First-principles data

kesterite ZnAg2SiSe4, holes in the valence band by r2SCAN+SOC => Seebeck coefficient at 600 K (doping 1e+18 per cm³) 749 μV/K, Seebeck coefficient at 600 K (doping 1e+19 per cm³) 550 μV/K, Seebeck coefficient at 600 K (doping 1e+20 per cm³) 354 μV/K, Seebeck coefficient at 600 K (doping 1e+21 per cm³) 165 μV/K
Bi3AsS6 in P21/m, negative charge carriers (e⁻) by r2SCAN+SOC (remark: The undoped crystal's own electrons and holes change the coefficient by 10 μV/K or more up to 10¹⁸ per cm³ at 600 K and up to 10¹⁹ at 900 K, and the second set's often at heavier doping and lower temperature too. Those values hang on the gap, and on giving electrons and holes the same relaxation time. r2SCAN usually makes a gap too narrow. HSE06 gives these bands a gap of 0.95 eV) => Seebeck coefficient at 600 K (doping 1e+18 per cm³) -475 μV/K, Seebeck coefficient at 600 K (doping 1e+19 per cm³) -321 μV/K, Seebeck coefficient at 600 K (doping 1e+20 per cm³) -139 μV/K, Seebeck coefficient at 600 K (doping 1e+21 per cm³) -36 μV/K
Rh2Th in P63/mmc, negative charge carriers (e⁻) by r2SCAN+SOC (remark: The undoped crystal's own electrons and holes change the coefficient by 10 μV/K or more up to 10²¹ per cm³ at 300 K, up to 10²¹ at 600 K and up to 10²¹ at 900 K, and the second set's often at heavier doping and lower temperature too. Those values hang on the overlap, and on giving electrons and holes the same relaxation time. HSE06 gives these bands no gap) => Seebeck coefficient at 600 K (doping 1e+18 per cm³) -5 μV/K, Seebeck coefficient at 600 K (doping 1e+19 per cm³) -5 μV/K, Seebeck coefficient at 600 K (doping 1e+20 per cm³) -6 μV/K, Seebeck coefficient at 600 K (doping 1e+21 per cm³) -18 μV/K
La2Te4O11 in C2/c, negative charge carriers (e⁻) by HSE06+SOC => Seebeck coefficient at 600 K (doping 1e+18 per cm³) -709 μV/K, Seebeck coefficient at 600 K (doping 1e+19 per cm³) -510 μV/K, Seebeck coefficient at 600 K (doping 1e+20 per cm³) -313 μV/K, Seebeck coefficient at 600 K (doping 1e+21 per cm³) -124 μV/K
ZrPbO3 in P21/c, negative charge carriers (e⁻) by HSE06+SOC => Seebeck coefficient at 600 K (doping 1e+18 per cm³) -704 μV/K, Seebeck coefficient at 600 K (doping 1e+19 per cm³) -505 μV/K, Seebeck coefficient at 600 K (doping 1e+20 per cm³) -309 μV/K, Seebeck coefficient at 600 K (doping 1e+21 per cm³) -125 μV/K
BaTe2F10 in C2/c, negative charge carriers (e⁻) by HSE06+SOC => Seebeck coefficient at 600 K (doping 1e+18 per cm³) -678 μV/K, Seebeck coefficient at 600 K (doping 1e+19 per cm³) -479 μV/K, Seebeck coefficient at 600 K (doping 1e+20 per cm³) -283 μV/K, Seebeck coefficient at 600 K (doping 1e+21 per cm³) -98 μV/K
Ge2Ta2O7 in Cmc21, negative charge carriers (e⁻) by HSE06+SOC => Seebeck coefficient at 600 K (doping 1e+18 per cm³) -590 μV/K, Seebeck coefficient at 600 K (doping 1e+19 per cm³) -393 μV/K, Seebeck coefficient at 600 K (doping 1e+20 per cm³) -202 μV/K, Seebeck coefficient at 600 K (doping 1e+21 per cm³) -69 μV/K
HgAg2GeS4 in Pc, holes in the valence band by HSE06+SOC => Seebeck coefficient at 600 K (doping 1e+18 per cm³) 664 μV/K, Seebeck coefficient at 600 K (doping 1e+19 per cm³) 467 μV/K, Seebeck coefficient at 600 K (doping 1e+20 per cm³) 278 μV/K, Seebeck coefficient at 600 K (doping 1e+21 per cm³) 122 μV/K